First-principles data

Calculations on tetragonal ordered MgS0.5Se0.5 in P-4m2, #115 (+2% biaxial strain in the (001) plane) with GW (G₀W₀@LDA) yield a calculated band gap Eg of 4.10 eV.